First-principles data

compound, space group, case, theory, remark, surface energy [J/m2]
trigonal Cr₂SbTe₆(112̄0) surface, P3̄1m, d_slab = 7.0 Å, HSE06, not the ground state; doubtful: it includes the strain energy of another functional's geometry, 0.53